First-principles data

PBEsol on r2SCAN+rVV10 geometries predicts that an isolated slab with 5 metal-atom layers built from bulk non-polar Pbcn Hf0.5Zr0.5O2 in the (100) orientation (indexing cell: 4.9 × 5.7 × 5.2 Å, cation order: alternating Hf/Zr planes, adsorbates: none) (remark: not checked against measurements) has a surface energy (mean of both faces) of 1.86 J/m², an energy relative to the bulk monoclinic (P21/c) phase of 834.3 meV per cation, an energy of the crystal that it was cut from relative to the bulk monoclinic (P21/c) phase of 146.2 meV per cation and a magnitude of the difference between its faces' vacuum levels of 0.00 eV.
LDA gives La/F co-doped ZrO2 (antipolar o-phase, Pbca, 3.12% La on cation sites, 1.56% F on anion sites) (zero pressure, one Zr31LaO63F SQS) (remark: not checked against measurements) a shortest edge of the pseudocubic cell of 5.011 Å, a middle edge of the pseudocubic cell of 5.053 Å and a longest edge of the pseudocubic cell of 5.222 Å.
r2SCAN predicts that an O atom (bonded to 4 In; 3.58 Å from the defect) at an O vacancy (charge +2; the missing O was bonded to 4 In; nearest metals In at 2.0 Å, In at 2.4 Å, In at 2.5 Å, In at 2.7 Å and In at 3.2 Å) in amorphous In2O3 (remark: not checked against measurements; a learned potential made the glass; includes a lasting rearrangement of the glass; without the cell's charged background, about 0.2 eV higher per unit of positive charge; with the core hole its sign may differ) has an initial-state O 1s binding-energy shift (relative to its element's mean in the defect-free film) of 0.38 eV and an initial-state O 1s binding-energy shift (relative to the same atom without the defect) of -0.02 eV.
HSE06 predicts that Sb on N's site in β-Si3N4 (space group P63/m) (in its lowest form at each charge) (remark: not checked against measurements) has a change in formation energy at a hydrostatic volume change of -1.5% (charge +2, Fermi level at the valence band top) of 488 meV, a change in formation energy at a hydrostatic volume change of +1.5% (charge +2, Fermi level at the valence band top) of -484 meV, a change in formation energy at -2% biaxial strain in the (001) plane (charge +2, Fermi level at the valence band top) of 1647 meV, a change in formation energy at +2% biaxial strain in the (001) plane (charge +2, Fermi level at the valence band top) of -1725 meV, a change in formation energy at -1% strain under uniaxial stress along [100] in the most favourable orientation (charge +2, Fermi level at the valence band top) of 243 meV and a change in formation energy at +1% strain under uniaxial stress along [100] in the most favourable orientation (charge +2, Fermi level at the valence band top) of -246 meV.
one-shot HSE06 on r2SCAN+rVV10 orbitals and geometries predicts that an isolated slab with 2 metal-atom layers built from bulk P42/nmc HfO2 in the (110) orientation (pristine surface, fixed symmetry, indexed using lattice parameters 3.6, 3.6 and 5.2 Å) (remark: not checked against measurements) has an energy of the crystal that it was cut from relative to the bulk monoclinic (P21/c) phase of 155.5 meV per cation.
B3LYP-D4/C-PCM with no outer waters predicts that [IrCl(OH)(H2O)4]⁺ in aqueous solution (octahedral, S = 0) has a O-H bond length of the most positive H of 0.974 Å, a zero-point energy of 308.7 kJ/mol and a coordination number of Ir of 6.
HSE06 predicts that Cl on O's site in a stack of amorphous HfO2 between Pt(111) electrodes (interface 1, 2.1 Å from the electrode's outermost plane, site bonded to 2 Hf and 1 Pt, 9.9×10¹³ /cm²) (remark: one site in one model; includes another atom's leaving its site; run without spin) has a number of Bader electrons that the electrode gains from the defect of 0.41 and a Bader charge of the Cl atom of -0.56 e.
r2SCAN+rVV10 predicts that Y-substituted polar orthorhombic ZrO2 with Y on 6.25% of cation sites and 1.56% of the O sites vacant to compensate it ((001) film, -2% biaxial strain, Zr30Y2O63 SQS cell, single domain, axis 1 = long axis, axis 3 ∥ P (fluorite reference)) (remark: not checked against measurements; functionals disagree widely) has a piezoelectric constant d33,f of a clamped film (along its normal) of -2.39 pm/V.
ωB97M-V//ωB97X-D3(BJ) predicts that gaseous HfCl3(NMe2) (name: trichloro(dimethylamido)hafnium) has a change in the cation's energy on relaxing from the neutral's geometry of -0.55 eV.
r2SCAN+rVV10//rev-vdW-DF2 predicts that the reaction Al(CH3CH(CH2)CH3)2(Cp)* → Al(CH3CH(CH2)CH3)(Cp)* + CH3CH(CH2)CH3* on Al-terminated γ-TiAl(110) (remark: the same calculation in rev-vdW-DF2 missed its lab check; the saddle has no imaginary mode on a rigid slab; the slab's lower magnetic state isn't used) has an activation barrier from the adsorbed reactant of 0.01 eV and an energy of the transition state relative to the gas-phase reactant of -0.95 eV.
TASK on r2SCAN geometries predicts that β-Ga2O3:Hf (C2/m, [Hf] = 9.5×10²⁰ cm⁻³, on 2.5% of Ga sites) (neutral impurity under periodic boundary conditions, site surrounded by 6 O, cell held at the undoped r2SCAN lattice, without spin-orbit coupling) (remark: the same calculation in HSE06 missed its lab check) has a calculated change in the band gap (undoped host with as many electrons in jellium) of -0.034 eV, a rise of the absorption edge (undoped host with as many electrons in jellium) of 0.953 eV, an optical effective mass (undoped host with as many electrons in jellium) of 0.437 m_e and a unscreened plasma energy (undoped host with as many electrons in jellium) of 1.73 eV.
PBEsol gives a single Cu adatom on the Mo(110) surface whose outermost layer is one-quarter Sn (remark: not checked against measurements; the added element's arrangement is assumed) a hopping diffusion barrier in the easiest direction of 0.697 eV.
r2SCAN on r2SCAN+rVV10 geometries predicts that the reaction In-O + H2O → In-OH + H-O of one molecule with one In-O bond in a-InGaZnO4 (at one 2.09 Å bond picked as typical, with the attacked In bonded to 5 O, and the leaving O to 1 Ga, 1 Zn and 1 In at angles of 102° and 137° to the bond) (remark: the same calculation in r2SCAN+rVV10 missed its lab check on reaction energies; a learned potential made the glass; other bonds change too; the search is unsure in glasses with a metal; the attacked bond doesn't fully break; the search may have missed a lower form) has a reaction energy (from the free gas and the empty glass, negative if favourable) of 1.29 eV.
ωB97M-V/C-PCM//B3LYP-D4 predicts that the aqueous cleavage of the Si-Si bond of Si(OH)-Si under the dimer of a nine-atom cage cut from Si(100) and capped with H (a cluster model of silicon) by water (3 further explicit waters, in pure water, direct path with no adduct) (remark: this method missed its lab check; the change with temperature is unreliable) has a log10 of the Eyring rate per bond in s⁻¹ (80 °C, in pure water) of -3.4 and a log10 of the Eyring rate per bond in s⁻¹ (160 °C, in pure water) of -2.1.
ωB97X-D3(BJ) gives gaseous RuCl(CO)4 (name: tetracarbonylchlororuthenium) a zero-point energy of 0.936 eV.
PBEsol gives interstitial Ni in NiSi2 (space group Fm-3m) (remark: the same calculation in r2SCAN missed its lab check on diffusion in compounds; which defect holds an off-stoichiometry is unsure) an activation energy of diffusion, formation plus migration (stoichiometric crystal at 300 °C) of 3.77 eV.
PBE0-D3(BJ) gives gaseous [HfI4]2 a dipole moment of 1.36 D, a HOMO energy of -7.45 eV, a calculated HOMO-LUMO gap of 3.94 eV, a zero-point energy of 14.2 kJ/mol, a standard entropy at 298 K of 691 J/(mol K) and a harmonic wavenumber of the strongest infrared band of 200 cm-1.
transition-state theory on optB88-vdW//r2SCAN+rVV10 gives HfCl4 adsorbed on a full inhibitor layer of acetic acid (bound by AcOH + OH* → C2H3O2* + H2O; 3.4 per nm²) on a-WO3 with 4.1 OH/nm² (W native oxide model) (slab cell with a surface area of 1.46 nm²) (remark: not checked against measurements; one patch of a glass that a learned potential made; with estimated vibrations) a Arrhenius activation energy of molecular desorption (250 °C) of 1.37 eV, a log10 of the rate constant of molecular desorption in s⁻¹ (150 °C) of 1.9, a log10 of the rate constant of molecular desorption in s⁻¹ (250 °C) of 5.1 and a log10 of the rate constant of molecular desorption in s⁻¹ (350 °C) of 7.2.
transition-state theory on r2SCAN+rVV10 gives the reaction O-H* + Mo(PhEt)2 → O-Mo(PhEt)(PhEt·H)* (Mo(PhEt)2 = bis(ethylbenzene)molybdenum) at a full inhibitor layer of trimethoxy(propyl)silane (bound by Si(nPr)(OMe)3 + H* → SiC5H13O2* + CH4O; 2.8 per nm²) on amorphous SiO2 with 4.1 OH per 100 Å² of surface (cell footprint 1.45 nm², gas pressure set to 10 Pa) (remark: not checked against measurements; an unconfirmed saddle; one patch of a glass that a learned potential made; the product can fall back, so it assumes a further step that takes 1 s; the slab has a lower form; with estimated vibrations) a log10 of the net rate per site in s⁻¹, ignoring competing reactions (150 °C) of -44.9, a log10 of the net rate per site in s⁻¹, ignoring competing reactions (250 °C) of -39.3 and a log10 of the net rate per site in s⁻¹, ignoring competing reactions (350 °C) of -35.5.
r2SCAN+rVV10//rev-vdW-DF2 gives the reaction AlH2(Cp)* → AlH(Cp)* + H* on Al-terminated Al3Ta(110) (remark: the same calculation in rev-vdW-DF2 missed its lab check; the top lies below the separated reactants or products) an activation barrier from the adsorbed reactant of 0.78 eV and an energy of the transition state relative to the gas-phase reactant of -1.96 eV.
optB88-vdW//r2SCAN+rVV10 gives tetrakis(dimethylamido)hafnium adsorbed on a full inhibitor layer of bis(dimethylamino)dimethylsilane (bound by SiMe2(NMe2)2 → SiC4H12N* + C2H6N*; 1.3 per nm²) on clean (001) surface of C54-type TiSi2 (slab cell with a surface area of 1.57 nm²) (remark: not checked against measurements; the slab has a lower form) a molecular adsorption energy (negative if bound) of -0.89 eV.
transition-state theory on optB88-vdW//r2SCAN+rVV10 gives bis(cyclopentadienyl)dimethylhafnium adsorbed on a full inhibitor layer of bis(dimethylamino)dimethylsilane (bound by SiMe2(NMe2)2 → SiC4H12N* + C2H6N*; 1.3 per nm²), less one molecule per cell, on clean W(110) surface (cell footprint 1.48 nm², gas pressure set to 10 Pa) (remark: not checked against measurements; with estimated vibrations) a log10 of the equilibrium fractional coverage by the intact molecule, ignoring reactions (250 °C) of -0.4.
scalar-relativistic r2SCAN gives an isolated pair of neutral Cd and In atoms (lowest electronic state found, spin-unrestricted) a net number of unpaired spins (2.6 Å apart) of 1 and a net number of unpaired spins (2.8 Å apart) of 1.
transition-state theory on HSE06-D3(BJ)//r2SCAN+rVV10 gives the reaction O-[C3H9Si]* + MoO2Cl2 → O-MoOCl2(O[C3H9Si])* at a full inhibitor layer of (dimethylamino)trimethylsilane (bound by SiMe3(NMe2) + H* → SiC3H9* + C2H7N; 3.9 per nm²), less one molecule per cell, on amorphous Ta2O5 with 4.7 OH per nm² (1.27 nm² cell, gas at 10 Pa) (remark: not checked against measurements; one patch of a glass that a learned potential made; the product can fall back, so it assumes a further step that takes 1 s; the slab has a lower form; with estimated vibrations) a log10 of the net rate per site in s⁻¹, ignoring competing reactions (250 °C) of -12.3, a log10 of the net rate per site in s⁻¹, ignoring competing reactions (400 °C) of -10.1 and a log10 of the net rate per site in s⁻¹, ignoring competing reactions (550 °C) of -10.5.